[HSE] InPb [P4/mmm], on the lattice of InSn: lowest optical-branch frequency at the BZ center (negative for an imaginary mode) = 31.69 cm⁻¹
[PET-MAD-S 1.6 (machine-learned potential)] HfTi2Ru3Al6 [Imm2]: shear modulus (VRH average) = 55.91 GPa, E_Hill = 150.5 GPa, highest zone-center phonon frequency of the computed cell = 393.6 cm⁻¹, excess enthalpy over a mechanical mixture of F4̄3m TiRuAl₂ and F4̄3m HfRuAl₂ = -0.101 meV per atom, Poisson's ratio (Voigt–Reuss–Hill average) = 0.346, speed of sound (longitudinal, polycrystalline) = 5.875 km/s
[r²SCAN+rVV10+SOC] germanium monoxide [P6₃mc]: calculated energy gap = 1.6 eV
[GAM] NiCuAs₂ [P3̄m1]: lowest optical-branch frequency at the BZ center (negative for an imaginary mode) = 84.86 cm⁻¹
[PET-OMAD-S (machine-learned potential)] MgCdSi2Sb4 [I-4]: shear modulus (VRH average) = 18.13 GPa, E_Hill = 48.19 GPa, C11 = 63.95 GPa, C12 = 38.41 GPa, C13 = 40.22 GPa, C33 = 57.85 GPa
[WC] V₄FeW₃ [Im3̄m], +3.6% shear strain between [110] and [001]: density of states within about 0.2 eV of the Fermi energy = 0.543 states/eV per atom, total energy per atom referenced to zero strain = 4.849 meV per atom, shear stress component = 3.223 GPa
[HSE] BaAgGa3 [I4mm], +2.4% biaxial strain in the (001) plane: V/N = 24 Å3/atom
[optB86b-vdW] Pb₃SnS₄ [Amm2], +1.6% biaxial strain in the (001) plane: calculated energy gap = 0.9 eV